Calculated properties

ordered Mg₀.₅Zn₀.₅TiPd₂ in R-3m, neutral missing Mg atom (VMg), 32 atoms/cell / r²SCAN / mean outward shift of the defect site's first shell of neighbours -0.073 Å / largest shift of a host atom 0.085 Å
KLaFe₂O₆ in P4/mmm, neutral K antisite on the La site (KLa), 40 atoms/cell / MS1 (remark: doubtful) / net spin moment of the cell 29.93 μB
BaInSb in Pnma, (100) surface, 8.2 Å film / LDA / calculated band gap 0.00 eV
Ta₂Nb₂C₃ in R-3m / PBEsol (remark: without LO-TO splitting) / highest zone-center phonon frequency 680 cm⁻¹
Sc₃Co₂In₄ in P-6, neutral Co antisite on the Sc site (CoSc), 27 atoms/cell / r2SCAN+rVV10 / density of states within about 0.4 eV of the Fermi level 0.551 states/eV per atom / spin polarisation near the Fermi level -17.84 % / net spin moment of the cell 5.034 μB / largest spin moment on one atom 1.938 μB
SnTiNb₂S₈ in C2, Bi dopant on a Sn site (BiSn), 1 in every 4 substituted / PET-OMAD-S (machine-learned potential) (remark: doubtful: it includes the strain energy of another functional's geometry) / substitution energy 0.65 eV
HgGeO3 in R-3c / PBEsol+D3 / volume 10.8 Å³ per atom
ScNiSn in P-62m, (10-10) slab, t_film = 18.5 Å / BEEF-vdW (remark: doubtful: it includes the strain energy of another functional's geometry) / surface energy 1.42 J/m²
ScCoCuIn in F-43m / MACE-MPA-0 (machine-learned potential) / bulk modulus 107 GPa
SrIrPdGa₂ in P4/nmm, (100) slab, t_film = 8.7 Å / LDA (remark: doubtful: it includes the strain energy of another functional's geometry) / surface energy 1.33 J/m²
YBi₃Mo₄N₁₂ in C2 / HSE06 / calculated band gap 1.70 eV
Rb₂MnSe₂ in Ibam, Co dopant on a Mn site (CoMn), 1 in every 6 substituted / PBEsol (remark: not the ground state) / net spin moment of the cell 28 μB / largest spin moment on one atom 4.229 μB
Ca₂MgS₃ in Immm / LDA / hole mass (harmonic mean over directions) 0.486 m_e
CsAlSe₂ in C2/c, (001) slab, t_film = 22.2 Å / WC (remark: doubtful: it includes the strain energy of another functional's geometry) / surface energy 0.44 J/m²
Mn4AuSiC2 in P-6m2, neutral Si-on-Mn antisite (site 1 of 2), 32-atom cell / r²SCAN / density of states within about 0.4 eV of the Fermi level 0.417 states/eV per atom / spin polarisation near the Fermi level -24.44 % / net spin moment of the cell 39.32 μB / largest spin moment on one atom 2.917 μB
Mg3Zr4 in P63/m, neutral Zr vacancy (next to 3 Mg and 9 Zr), 28-atom cell / r²SCAN / density of states within about 0.4 eV of the Fermi level 0.880 states/eV per atom